r2SCAN+D4 predicts that srebrodolskite (Ca2Fe2O5) has an elastic stiffness constant C33 of 227 GPa, an elastic stiffness constant C44 of 67.6 GPa and an elastic stiffness constant C66 of 64.5 GPa.

Measurements on Ca (Fm-3m) find a C44 of 16.3 GPa (fcc, single crystal, 295 K). r2SCAN predicts that fcc Ca has an elastic stiffness constant C33 of 22.6 GPa, an elastic stiffness constant C44 of 16.5 GPa and an elastic stiffness constant C66 of 16.5 GPa.

Experiment gives BP (F-43m) a C44 of 160 GPa (293 K). HSE06+D3 predicts that zinc-blende BP has an elastic stiffness constant C33 of 378 GPa, an elastic stiffness constant C44 of 209 GPa and an elastic stiffness constant C66 of 209 GPa.

Measurements on PbF2 (Fm-3m) find a C44 of 24.54 GPa (cubic, single crystal, 300 K). RPBE gives fluorite-type PbF2 an elastic stiffness constant C33 of 92.7 GPa, an elastic stiffness constant C44 of 17.2 GPa and an elastic stiffness constant C66 of 17.2 GPa.